AgMn2F5 (Imm2, no. 44); r²SCAN+U; net magnetization: 0.00 μB/atom
ThUHg6 (P4/mmm, no. 123); GGA-PBE; ΔHf: 0.00 eV per atom